{"compound": "Cu4BeO6", "space_group": "R-3m", "method": "DFT (PBE)", "remark": "doubtful", "DOS within ~0.4 eV of EF [states/eV per atom]": 0.468, "largest single-site spin moment (m_max) [μ_B]": 0.503}
{"compound": "SnPbI6", "space_group": "R3", "system": "uniaxially strained by -1.6% along [11-20]", "method": "PBE0@PBE", "calculated minimum vertical band gap [eV]": 2.096}
{"compound": "Al2YLaO6", "space_group": "R32", "method": "r2SCAN meta-GGA", "unit cell dimension a [Å]": 5.320, "c [Å]": 12.91, "ρ [g/cm³]": 5.949, "average nearest-neighbor distance [Å]": 1.989, "min. Y–1NN distance [Å]": 2.294, "largest Y–ligand distance in the first coordination shell [Å]": 2.294}
{"compound": "rock salt LaAs", "space_group": "Fm-3m", "system": "uniaxially strained by -0.5% along [111]", "method": "revPBE+D3(BJ)", "remark": "without LO-TO splitting", "highest Γ-point phonon frequency [1/cm]": 145}
{"compound": "TaCl2I2", "space_group": "Immm", "system": "+4.5% shear deformation between [010] and [100]", "method": "DFT-LDA", "calculated minimum vertical band gap [eV]": 0.989}
{"compound": "NiFeB2", "space_group": "Amm2", "method": "PET-OMat-S (machine-learned potential)", "cell volume per atom [Å³ per atom]": 8}
{"compound": "MnP-type NiSi", "space_group": "Pnma", "system": "-0.5% biaxial strain in the (001) plane", "method": "GFN1-xTB (tight binding)", "remark": "doubtful: it relaxed to a cell whose proportions differ from the given one's by over 8%", "total energy per atom referenced to zero strain [meV per atom]": 0.383, "average in-plane stress (tensile positive) [GPa]": -0.602}
{"compound": "CoFe3B4", "space_group": "Pm", "system": "uniaxially strained by -3% along [010]", "method": "RPBE", "DOS within ~0.2 eV of EF [states/eV per atom]": 0.659, "spin polarization near EF [%]": -64.13, "largest single-site spin moment (m_max) [μ_B]": 1.395}
{"compound": "Hf3N2", "space_group": "R3m", "method": "r2SCAN meta-GGA", "DOS within ~0.2 eV of EF [states/eV per atom]": 0.516}
{"compound": "V7NaO12", "space_group": "R-3", "method": "PBE+U", "largest single-site spin moment (m_max) [μ_B]": 2.560}
{"compound": "Ni3CoGeSi3", "space_group": "Pm", "method": "DFT-LDA", "DOS within ~0.2 eV of EF [states/eV per atom]": 0.285}
{"compound": "Al2PtTi", "space_group": "Fm-3m", "system": "uniaxially strained by -0.5% along [110]", "method": "AM05", "magnetic moment per atom [Bohr magnetons per atom]": 0.5}
{"compound": "CrAg2I6O18", "space_group": "R-3", "method": "PBE+U", "magnetic moment per atom [Bohr magnetons per atom]": 0.1}
{"compound": "tetragonal perovskite RuSrO3", "space_group": "I4/mcm", "system": "-1% isotropic strain within the (001) plane", "method": "r2SCAN meta-GGA", "magnetic moment per atom [Bohr magnetons per atom]": 0.4, "measured": "unstrained RuSrO3 (GdFeO3-type orthorhombic perovskite, Pnma): saturation moment per atom 0.32 μB (approximate)"}
{"compound": "Ru2CaPAs", "space_group": "I4mm", "method": "PW91", "DOS within ~0.2 eV of EF [states/eV per atom]": 0.293}
{"compound": "CoRu7", "space_group": "P4/mmm", "method": "r2SCAN meta-GGA", "DOS within ~0.2 eV of EF [states/eV per atom]": 1.092}